According to r2SCAN, Sc_Y in yttrium monoaluminate (YAlO3) (No. 167) (substitution level 1/8) has a theoretical widest gap near the Fermi level of 4.974 eV and a theoretical gap between filled and empty levels of 4.974 eV.

According to HSE06, the AuSr2 (001) surface (No. 58) (slab thickness = 11.2 Å) (remark: doubtful: it includes the strain energy of another functional's geometry) has a surface energy of 0.5 J/m².

At the MACE-MPA-0 (machine-learned potential) level, AcZnAsO (P4/nmm) shows a lowest optical phonon at the zone centre (negative if imaginary) of 55.40 cm⁻¹.

At the EAM (force field) level, Ta2Mo (P4/nmm) shows a volume of 17 Å³ per atom.

According to TM, murdochite-type MnMg6O8 has a theoretical widest gap near the Fermi level of 2.768 eV and a theoretical gap between filled and empty levels of 2.768 eV.

At the PBEsol level, Ni3PtCo4 (No. 160) shows a density of states within about 0.2 eV of the Fermi level of 1.150 states/eV per atom, a spin polarisation near the Fermi level of -71.82 % and a largest spin moment on one atom of 1.769 μB.

According to PBEsol, Pd4RhY5 (No. 123) has a bulk modulus of 104 GPa.

At the TASK level, an atomically thin sheet of SnCu2Cl6 (No. 146) (layer count 1) shows an electron affinity of 4.3 eV.